We ran r²SCAN on Heusler ScNi2Sn [Fm-3m] and found that its calculated band gap is 0.00 eV. When Cd2Zn2STe3 [Amm2] is calculated with AK13, the mean electronic relative permittivity is 6.327 and the long-wavelength refractive index (mean over directions) is 2.515.